DFT results

Formula; Theory; Remark; Free energy change ΔG for the reaction at 500 K, 1 bar [kJ/mol]; Free energy change ΔG for the reaction at 700 K, 1 bar [kJ/mol]
gas-phase reaction GaH2(SiH3) → GaH + SiH4; ωB97M-V//PBE0-D3(BJ); not checked against measurements; 14; -6